## reaction Ru(dmbd)(CO)3* → Ru(dmbd)(CO)2* + CO* on Ru(0001) precovered with 5.0 O per nm², 1.59 nm² cell, dmbd: 2,3-dimethylbutadiene
harmonic transition-state theory on optB88-vdW//rev-vdW-DF2 results
remark: the same calculation in rev-vdW-DF2 missed its lab check on clean surfaces' barriers; may be too fast, as any rise to the separated fragments isn't counted
log10 k_fwd (s⁻¹) at 200 °C: 12.3
log10 k_fwd (s⁻¹) at 300 °C: 12.5
log10 k_fwd (s⁻¹) at 400 °C: 12.5
log₁₀ of the reaction probability per gas-surface collision at 300 °C, without blocking by the layer: 0.0

## dissociation of adsorbed CH2CH2I into adsorbed CH2CHI and H on Mo(110)
harmonic transition-state theory on optB88-vdW//rev-vdW-DF2 results
remark: the same calculation in rev-vdW-DF2 missed its lab check on barriers; the path may rise further; only an estimate, as no saddle converged; a reactant or product has no intact minimum
log10 k_fwd (s⁻¹) at 200 °C: 11.1
log10 k_fwd (s⁻¹) at 300 °C: 11.3
log10 k_fwd (s⁻¹) at 400 °C: 11.4

## HI* → H* + I* on I-precovered Rh(111) (6.0 I atoms/nm²), simulation cell of 1.01 nm² in the surface plane
harmonic transition-state theory on optB88-vdW//rev-vdW-DF2 results
remark: the same calculation in rev-vdW-DF2 missed its lab check on clean surfaces' barriers; the saddle is mainly another motion than the bond's breaking
log10 k_fwd (s⁻¹) at 200 °C: 11.2
log10 k_fwd (s⁻¹) at 300 °C: 11.6
log10 k_fwd (s⁻¹) at 400 °C: 11.8
log10 of the reverse rate constant in s⁻¹ at 300 °C, per site at unit coverages: 4.1

## the reaction IrF* → Ir* + F* on Ir(111) precovered with 3.9 C per nm², 1.03 nm² cell
harmonic transition-state theory on rev-vdW-DF2 results
remark: this method missed its lab check on clean surfaces' barriers; the saddle has no imaginary mode on a rigid slab; the layer rearranges into a higher form than its reference, and a lower one may exist; the search may have missed a lower arrangement of the layer
log10 k_fwd (s⁻¹) at 200 °C: -6.1
log10 k_fwd (s⁻¹) at 300 °C: -3.0
log10 k_fwd (s⁻¹) at 400 °C: -0.7
log10 of the reverse rate constant in s⁻¹ at 300 °C, per site at unit coverages: 9.3

## the reaction SiClOH* → OH* + SiCl* on Mo/Si-terminated tetragonal MoSi2(110)
harmonic transition-state theory on RPBE//rev-vdW-DF2 results
log10 k_fwd (s⁻¹) at 200 °C: 0.6
log10 k_fwd (s⁻¹) at 300 °C: 2.5
log10 k_fwd (s⁻¹) at 400 °C: 3.9
log10 of the reverse rate constant in s⁻¹ at 300 °C, per site at unit coverages: 5.6

## splitting of surface-bound CH3CH2C into surface-bound CH3CHC and one hydrogen adatom on the nickel/silicon-terminated (010) face of NiSi (b the shortest axis, c the longest)
harmonic transition-state theory on rev-vdW-DF2 results
remark: this method missed its lab check on barriers
log10 k_fwd (s⁻¹) at 200 °C: 7.9
log10 k_fwd (s⁻¹) at 300 °C: 8.7
log10 k_fwd (s⁻¹) at 400 °C: 9.3
log10 of the reverse rate constant in s⁻¹ at 300 °C, per site at unit coverages: 6.3